## La2SbTe in R-3m
SevenNet-l3i5 (machine-learned potential) results
shear modulus (Hill average): 20.68 GPa
Young's modulus (Hill average): 54.52 GPa
elastic constant C11: 77.28 GPa
elastic constant C12: 29.92 GPa
elastic constant C13: 43.21 GPa
elastic constant C33: 62.73 GPa

## InSiS3 in P-31m
r2SCAN+D4 results
formation energy: -0.79 eV per atom